Calculations on a neutral V_P center (4-fold site) in CsCd4P3 in #123 (32 atoms/cell) with DFT-LDA (remark: doubtful) yield a total spin magnetic moment of the cell of 0.000 Bohr magnetons and a maximum site-projected spin moment of 0.000 Bohr magnetons.
Calculations on Se substituting for Cl in Cs2NaBiCl6 in Fm-3m (1 in 18) with GGA-PBEsol yield a total spin magnetic moment of the cell of 1 Bohr magnetons and a maximum site-projected spin moment of 0.652 Bohr magnetons.
With HSE06 hybrid DFT, we obtain for a neutral V_As center (site 1 of 4) in Al3As2Sb in #6 (48 atoms/cell) (remark: doubtful) a total spin magnetic moment of the cell of 1 Bohr magnetons.
With PBEsol+SOC, we obtain for Ir substituting for Si in diamond cubic Si in Fd-3m (1 in 54) (remark: doubtful: the moment doesn't fit the electron count, so bands are partly filled on this k-mesh) a total spin magnetic moment of the cell of 0.732 Bohr magnetons, a maximum site-projected spin moment of 0.187 Bohr magnetons and a largest absolute orbital contribution to an atom's magnetic moment of 0.057 Bohr magnetons.
Calculations on a Cl_O center (site 2 of 6) in Ca4LaB3O10 in #8 (substitution level 1/20) with GGA-PBEsol yield a total spin magnetic moment of the cell of 1 Bohr magnetons and a maximum site-projected spin moment of 0.108 Bohr magnetons.
Calculations on a Zn_V center in zircon-type YVO4 (substitution level 1/8) with r2SCAN+rVV10 yield a total spin magnetic moment of the cell of 3 Bohr magnetons and a maximum site-projected spin moment of 0.581 Bohr magnetons.
With TASK, we obtain for a neutral V_Ac center in Ac2MnO2Se2 in #2 (28 atoms/cell) a total spin magnetic moment of the cell of 1 Bohr magnetons and a maximum site-projected spin moment of 4.529 Bohr magnetons.
Calculations on a Ti_Al center (next to 2 As and 2 P) in Al3PAs2 in #44 (substitution level 1/15) with SCAN yield a total spin magnetic moment of the cell of 1 Bohr magnetons and a maximum site-projected spin moment of 0.861 Bohr magnetons.